Q: What does r2SCAN+rVV10 shifted to the HSE06 gap give for NH4I3 in Pnma?
A: The n (E ∥ a, λ = 589 nm) is 3.24, the index of refraction for b-polarized light (589 nm) is 1.88 and the refractive index along the c axis at 589 nm is 2.79.